## ordered Mg0.5Zn0.5O (R-3m), biaxial ε∥ = +1.6%, (0001) plane
PBE+D3 results
V/N: 10.0 Å³/atom

## bismuth antimonide (P2_1/m), under uniaxial strain of -3% in the [001] direction
DFT-PBE results
remark: doubtful
E_strain: 7.736 meV/atom

## CoNiCu (P3m1), biaxial ε∥ = +1.5%, (10-10) plane
EAM (force field) results
E_strain: 3.944 meV/atom
average in-plane normal stress (+ tensile, − compressive): 3.607 GPa

## ordered Hf0.5Ti0.5O2 (I-4m2)
DFT (LDA) results
remark: doubtful
lowest zone-centre optic mode frequency (negative when imaginary): -46.25 cm⁻¹

## TaVO5 (I4mm), in the TaNbO5 lattice
DFT-r2SCAN results
computed band-gap energy: 0.32 eV

## Pt3CoGeSi3 (Pm), biaxial ε∥ = -1.5%, (001) plane
r²SCAN+rVV10 results
density of states within about 0.2 eV of the Fermi energy: 0.273 states/eV per atom

## Ag2AuSn (Pmmn)
DFT-PBEsol results
density ρ: 12.08 g cm⁻³
mean nearest-neighbour distance: 2.900 Å
cell length a: 4.763 Å
unit-cell parameter b: 5.851 Å
cell length c: 5.241 Å
⟨dNN⟩ (Au site, 12-fold coordination): 2.955 Å

## ordered Sn1.5Ge1.5N4 (Pm)
PET-OMAD-S (machine-learned potential) results
lowest zone-centre optic mode frequency (negative when imaginary): -54.34 cm⁻¹

## ordered Mg0.5Cd0.5TiO3 (R3), uniaxial strain ∥ [1-100]: +2.4%, transverse dimensions constant
DFT-PBE results
reciprocal of the direction-averaged inverse hole effective mass: 1.614 mₑ
E_strain: 5.301 meV/atom
stress along the uniaxial loading direction (positive for tension): 6.515 GPa

## ordered NbMoS1.5Se2.5 (P3m1)
GFN1-xTB (tight binding) results
lowest zone-centre optic mode frequency (negative when imaginary): -27.34 cm⁻¹

## Mo2SSeTe2 (P3m1)
PBE+D3(BJ) results
formation enthalpy: -0.52 eV atom⁻¹

## ordered In0.5Ga0.5P0.5Sb0.5 (P3m1)
DFT-PBE results
remark: without LO-TO splitting
highest optical phonon frequency at Γ: 312 cm⁻¹

## AlBN2 (P-4m2), -2.4% biaxial strain in the (001) plane
DFT (LDA) results
lowest zone-centre optic mode frequency (negative when imaginary): 424.5 cm⁻¹
relative permittivity εr (electronic contribution, averaged over directions): 4.790
long-wavelength refractive index n∞ averaged over polarisation directions: 2.188
double refraction (ne − no): 0.041

## AsSbSTe2, sheet, +1.5% biaxial strain in its plane
DFT-PBEsol results
remark: doubtful
VBM depth below vacuum: 5.86 eV

## FeNi5 (P-3m1)
EAM (force field) results
Voigt–Reuss–Hill shear modulus: 89.76 GPa
Hill Young's modulus EH: 234.2 GPa
C11: 317.5 GPa
C12: 130.0 GPa
C13: 116.7 GPa
C33: 454.3 GPa

## hafnium germanate (Cmmm)
HSE06@PBE results
computed band-gap energy: 3.22 eV